formula, case, method, remark, harmonic wavenumber of the lowest mode in the band [cm⁻¹], harmonic vibrational frequency of the band's highest mode [cm⁻¹], harmonic wavenumber for polarization perpendicular to the surface [cm⁻¹], harmonic frequency for in-plane polarization [cm⁻¹]
alpha-cristobalite SiO2 (101) surface carrying 4.9 × 10¹⁴ single silanols/cm², "band of the rock of CH3 bonded to Ga (the higher in wavenumber of 2 such; 2 modes per cell) at the reacting site after the step Hf-O-H* + GaMe3 → Hf-O-GaMe2* + CH4 (earlier: HfCl4 binds at O-H and loses Cl as HCl, then H2O replaces the grafted group's Cl with OH, releasing HCl (three times)), 1.6 nm² cell", r²SCAN+rVV10, such values missed their lab check in r2SCAN+rVV10; the product may have lower forms, 751, 773, 767, 754